Computed values

| compound | space group | case | method | nearest-neighbor distance averaged over all atoms [Å] | slab thickness between the outermost nuclei [Å] | smallest interatomic separation [Å] |
|---|---|---|---|---|---|---|
| rhombohedral ordered PbSe0.5Te0.5 | #166 | (11-20) facet, t_film = 6.8 Å | PBE | 3.081 | 4.650 | 3.020 |